Calculated properties

DD-r²SCANH with spin-orbit coupling gives Be2ZnTe3 in Cc a DD-r²SCANH Eg(min. direct) − Eg(fundamental) of 0.51 eV.